Calculated properties

DFT (r2SCAN) run on InGaZnO4 (R3m) with Ce on 25% of the Ga sites (3.1×10²¹ cm⁻³), crystal with Ga and Zn in separate layers, periodic array of neutral dopants, at the undoped r2SCAN lattice, no spin-orbit coupling (remark: not checked against measurements; its carriers are neither clearly free nor bound) finished: net magnetic moment per dopant = 0.79 μ_B, local magnetization on Ce = 0.57 μ_B, contribution of Ce's neighbours to the magnetic moment = -0.04 μ_B